Calculated properties

PBE run on PbSi2C3 (Imm2), +2.4% strain along [010], no Poisson relaxation (remark: doubtful) finished: hole mass (harmonic mean over directions) = 0.865 m_e
GFN1-xTB (tight binding) run on Ga2PAs (Pmn21), +2% biaxial strain in the (001) plane, other dimensions held finished: lowest optical phonon at the zone centre (negative if imaginary) = 64.98 cm⁻¹
PBEsol run on Ga3Te2S (P-3m1), P-3m1 configuration, 33% heteroatomic pairs finished: density of states within about 0.4 eV of the Fermi level = 0.395 states/eV per atom
PBE+U run on mercury vanadium oxide (HgV3O7) (R-3) finished: formation energy = -2.08 eV/atom
PBE run on LaRu3Si2 (P6/mmm) finished: formation energy = -0.63 eV/atom
r2SCAN run on B2 RuAl, under uniaxial strain of +1.2% in the [110] direction finished: density of states within about 0.2 eV of the Fermi level = 0.751 states/eV per atom, mean Fermi velocity = 5.808 10⁵ m/s, energy relative to the unstrained cell = 1.827 meV/atom, uniaxial stress, positive in tension = 3.676 GPa
SevenNet-l3i5 (machine-learned potential) run on scandium bismuth titanium oxide (ScBi2TiO6) (R3) finished: bulk modulus = 54 GPa
LDA run on cadmium mercury sulfide (CdHg5S6) (C2) (remark: doubtful: it relaxed to a cell whose proportions differ from the given one's by over 8%) finished: theoretical band gap = 0.63 eV
TPSS run on tungsten selenide (WSe3) (Pm-3m) finished: formation energy = 0.25 eV/atom
GFN1-xTB (tight binding) run on Al4As3P (P-43m) finished: lowest optical phonon at the zone centre (negative if imaginary) = 66.26 cm⁻¹
PBEsol run on In4Se3S, sheet finished: mean electron effective mass = 0.19 m_e
r2SCAN run on rutile VO2 (P4_2/mnm) finished: density of states within about 0.2 eV of the Fermi level = 0.451 states/eV per atom, spin polarisation near the Fermi level = 100 %, largest spin moment on one atom = 0.888 μB
PBE run on chromium telluride (CrTe2), sheet (remark: not the ground state) finished: work function = 5.15 eV
WC run on intermetallic AuCuSn2 (Pnnm) finished: formation energy = -0.05 eV/atom
PBE0@PBE run on defect chalcopyrite CdAl2Te4 finished: theoretical smallest direct gap = 3.228 eV
PBEsol run on tetragonal Sr2NiMoO6, under uniaxial strain of +1% in the [100] direction (remark: doubtful) finished: mean electron effective mass = 0.65 m_e
HSE03 run on GeSb2Te4, sheet (remark: doubtful) finished: electron affinity = 4.05 eV
LDA run on indium gallium antimonide (InGaSb2) (P3m1) (remark: without LO-TO splitting) finished: highest zone-center phonon frequency = 211 cm-1
PBEsol run on B6N5Sb (Cm) finished: formation energy = -0.53 eV/atom
PBE run on hafnium tantalum aluminum carbide (HfTaAlC) (P-3m1) (remark: doubtful: it includes the strain energy of another functional's geometry) finished: formation energy = -0.62 eV/atom
PBEsol run on AlSi2O6 (C222), under biaxial strain of -1% in the (001) plane finished: longest distance from O to its first shell of neighbours = 1.735 Å, strain normal to the (001) plane = 1.373 %
CHGNet 0.3.0 (machine-learned potential) run on indium niobium oxide (InNbO4) (Cmmm), under biaxial strain of -1% in the (001) plane finished: energy relative to the unstrained cell = 1.905 meV/atom, mean in-plane stress, positive in tension = -2.426 GPa
rev-vdW-DF2 run on ScBN2 (R32) finished: volume = 11.4 Å³/atom
HSE06@PBE run on BiAlO3 (R-3) finished: theoretical smallest direct gap = 4.567 eV